DFT results

| crystal | functional | remark | result | experiment |
|---|---|---|---|---|
| tetragonal ZnSiAs2(100) on a tetragonal BaCu2O2(001) substrate | r2SCAN+rVV10 with HSE06 band edges | - | band offset VBM(ZnSiAs2) − VBM(BaCu2O2) 0.80 eV; band offset CBM(ZnSiAs2) − CBM(BaCu2O2) -0.09 eV | - |
| M'-type GdTaO4(001) on a rhombohedral NaHF2(11-20) substrate | r2SCAN+rVV10 with HSE06 band edges | 4f levels left out | band offset VBM(GdTaO4) − VBM(NaHF2) 2.34 eV; band offset CBM(GdTaO4) − CBM(NaHF2) -1.47 eV | - |
| cubic InAs(100) on a B3 AlSb(100) substrate, lattice match 2 | r2SCAN+rVV10 | - | band offset VBM(InAs) − VBM(AlSb) -0.20 eV | the interface of InAs with AlSb: valence band offset 0.11 eV (AlSb's edge is the higher, 300 K) |
| P-4m2 CdZnTe2(001) [zincblende (100)] on C2/c Li3TaO4(001) | r2SCAN+rVV10 with HSE06 band edges | - | band offset VBM(CdZnTe2) − VBM(Li3TaO4) 3.38 eV; band offset CBM(CdZnTe2) − CBM(Li3TaO4) -1.24 eV | - |
| Pnma GeSe(100) on P63mc CdSe(11-20) | r2SCAN+rVV10 with HSE06 band edges | - | band offset VBM(GeSe) − VBM(CdSe) 1.04 eV; band offset CBM(GeSe) − CBM(CdSe) 0.92 eV | - |
| trigonal SnS2(0001) on a cubic GaN(111)A substrate | r2SCAN+rVV10 with HSE06 band edges | - | band offset VBM(SnS2) − VBM(GaN) 0.75 eV; band offset CBM(SnS2) − CBM(GaN) 0.03 eV | - |
| tetragonal ZnSnAs2(110) on a tetragonal AgInSe2(110) substrate | r2SCAN+rVV10 with dielectric-dependent hybrid r2SCAN band edges | not checked against measurements | band offset VBM(ZnSnAs2) − VBM(AgInSe2) 0.61 eV; band offset CBM(ZnSnAs2) − CBM(AgInSe2) 0.19 eV | - |
| monoclinic ZnV2O6(10-1) on a low-pressure Mg3BN3(10-12) substrate | r2SCAN+rVV10 with HSE06 band edges | - | band offset VBM(ZnV2O6) − VBM(Mg3BN3) -2.37 eV; band offset CBM(ZnV2O6) − CBM(Mg3BN3) -1.37 eV | - |
| tetragonal AlInAs2(112) [zincblende (110)] on a tetragonal CdSnP2(110) substrate, lattice match 2 | r2SCAN+rVV10 with dielectric-dependent hybrid r2SCAN band edges | not checked against measurements | band offset VBM(AlInAs2) − VBM(CdSnP2) 0.13 eV; band offset CBM(AlInAs2) − CBM(CdSnP2) 0.43 eV | - |
| cubic InAs(110) on a tetragonal AgInSe2(110) substrate | HSE06 | not checked against measurements | band offset VBM(InAs) − VBM(AgInSe2) 0.49 eV; band offset CBM(InAs) − CBM(AgInSe2) -0.11 eV | - |
| PbFCl-type NdSF(001) on a trigonal Si3N4(10-10) substrate | r2SCAN+rVV10 with HSE06 band edges | 4f levels left out | band offset VBM(NdSF) − VBM(Si3N4) -0.37 eV; band offset CBM(NdSF) − CBM(Si3N4) -4.45 eV | - |
| monoclinic As2Te3(201) on a defect chalcopyrite ZnIn2Te4(100) substrate | r2SCAN+rVV10 with HSE06 band edges | - | band offset VBM(As2Te3) − VBM(ZnIn2Te4) 0.30 eV; band offset CBM(As2Te3) − CBM(ZnIn2Te4) -0.48 eV | - |